DFT results

Ag2ZnIn2S5 [C2], (20-1) slab
functional: r2SCAN
surface energy σ: 0.49 J/m²

TiTa3C4 [Cmmm], (010) slab
functional: r2SCAN
surface energy σ: 1.70 J/m²

Ti2VO4 [Fdd2], (111) surface
functional: r2SCAN
surface energy σ: 1.42 J/m²

Hf5N2 [C2/c], (100) surface
functional: LDA
surface energy σ: 2.51 J/m²